DFT results

## Rb2TeSe4 (C2/m, #12)
r2SCAN+rVV10 results
bulk modulus K: 21 GPa

## LiRhBi2 (P-3m1, #164)
DFT (r2SCAN) results
bulk modulus K: 46 GPa

## YMg2Rh3 (P-3m1, #164)
DFT (r2SCAN) results
bulk modulus K: 121 GPa

## InTaS2 (P-6m2, #187)
DFT (r2SCAN) results
bulk modulus K: 58 GPa

## La2O2Te (lanthanum oxytelluride) (I4/mmm, #139)
r2SCAN+D4 results
bulk modulus K: 74 GPa

## Zn3Te2Se (Imm2, #44)
r2SCAN+rVV10 results
bulk modulus K: 57 GPa

## Cd3V2O8 (cadmium orthovanadate) (P21, #4)
DFT (r2SCAN) results
bulk modulus K: 92 GPa

## LuAlB4 (Cmmm, #65)
r2SCAN+rVV10 results
bulk modulus K: 190 GPa

## YNiB4 (I4/mmm, #139)
DFT (r2SCAN) results
bulk modulus K: 196 GPa

## HfMoN2 (Pmmn, #59)
DFT (r2SCAN) results
bulk modulus K: 319 GPa

## Mo2NiSb (C2/m)
DFT (r2SCAN) results
bulk modulus K: 193 GPa

## Cs2Sr3Cl8 (C2/m)
r2SCAN+rVV10 results
bulk modulus K: 15 GPa